DFT results

HISS gives C on O's site next to Sn on Hf's site in monoclinic HfO2 (P21/c) (on the O site with 3 Hf neighbours at a mean 2.08 Å, net spin 0 μB at charge +2 and 1 μB at charge +1, in a metastable form at charge +1) (remark: it has rearranged away from the named sites; one charge is never the lowest (negative U); the host also self-traps holes; such values missed their lab check) a spectral width of the emission at T = 0 K (h⁺ capture, initial q = +1) of 0.50 eV.
HISS gives the Mn_Ga–Ge_Ga pair in GaN (total magnetic moment 3 μB for q = +2 and 4 μB for q = +1) (remark: the pair isn't bound at some charges; such values missed their lab check) a full width at half maximum of the emission band at 0 K for electron capture at charge +2 of 0.52 eV.